{"compound": "SrMg2Ge2", "space_group": "I4/mmm", "method": "DFT-r2SCAN", "DOS(EF) [per eV per atom]": 0.23}
{"compound": "tetragonal Y2Pd2Pb", "space_group": "No. 127", "method": "DFT-r2SCAN", "DOS(EF) [per eV per atom]": 0.51}
{"compound": "hexagonal ScFeGe", "space_group": "No. 189", "method": "DFT-r2SCAN", "DOS(EF) [per eV per atom]": 0.24}
{"compound": "BaAu4Al", "space_group": "C2/m", "method": "DFT-r2SCAN", "DOS(EF) [per eV per atom]": 0.30}
{"compound": "tetragonal WPd5Au4", "space_group": "No. 123", "method": "DFT-r2SCAN", "DOS(EF) [per eV per atom]": 0.48}
{"compound": "TiRuRhSb", "space_group": "I-4m2", "method": "DFT-r2SCAN", "DOS(EF) [per eV per atom]": 0.19}
{"compound": "trigonal Ta3MoZn8", "space_group": "No. 156", "method": "DFT-r2SCAN", "DOS(EF) [per eV per atom]": 0.37}
{"compound": "hexagonal Ti2Mn3Fe", "space_group": "No. 194", "method": "DFT-r2SCAN", "DOS(EF) [per eV per atom]": 0.70}
{"compound": "cubic Sc12Cu6In", "space_group": "No. 204", "method": "DFT-r2SCAN", "DOS(EF) [per eV per atom]": 0.45}
{"compound": "monoclinic MoBi2S", "space_group": "No. 12", "method": "r²SCAN+rVV10", "DOS(EF) [per eV per atom]": 0.26}
{"compound": "tetragonal La2Ni3IrP4", "space_group": "No. 115", "method": "DFT-r2SCAN", "DOS(EF) [per eV per atom]": 0.29}
{"compound": "tetragonal CoPdIn2", "space_group": "No. 123", "method": "DFT-r2SCAN", "DOS(EF) [per eV per atom]": 0.37}
{"compound": "tetragonal Sr2Rh3As4", "space_group": "No. 99", "method": "DFT-r2SCAN", "DOS(EF) [per eV per atom]": 0.45}
{"compound": "hexagonal Y10Ge3As3", "space_group": "No. 189", "method": "DFT-r2SCAN", "DOS(EF) [per eV per atom]": 0.57}
{"compound": "cubic LaMgCd2", "space_group": "No. 225", "method": "DFT-r2SCAN", "DOS(EF) [per eV per atom]": 0.40}
{"compound": "orthorhombic HfMn6Al6", "space_group": "No. 44", "method": "DFT-r2SCAN", "DOS(EF) [per eV per atom]": 0.37}
{"compound": "orthorhombic YRhZn", "space_group": "No. 62", "method": "DFT-r2SCAN", "DOS(EF) [per eV per atom]": 0.48}
{"compound": "rhombohedral Ag3Zn2Ga6", "space_group": "No. 166", "method": "DFT-r2SCAN", "DOS(EF) [per eV per atom]": 0.30}
{"compound": "tetragonal Ni3InTe2", "space_group": "No. 139", "method": "DFT-r2SCAN", "DOS(EF) [per eV per atom]": 0.46}
{"compound": "Co14NiIr", "space_group": "P4/mmm", "method": "DFT-r2SCAN", "DOS(EF) [per eV per atom]": 0.75}
{"compound": "La2CuGe3", "space_group": "P-6m2", "method": "DFT-r2SCAN", "DOS(EF) [per eV per atom]": 0.37}
{"compound": "TaPd4Au4", "space_group": "I4/mmm", "method": "DFT-r2SCAN", "DOS(EF) [per eV per atom]": 0.31}
{"compound": "orthorhombic Pt3Ge", "space_group": "No. 74", "method": "DFT-r2SCAN", "DOS(EF) [per eV per atom]": 0.19}
{"compound": "monoclinic CsRh5Te8", "space_group": "No. 12", "method": "r²SCAN+rVV10", "DOS(EF) [per eV per atom]": 0.34}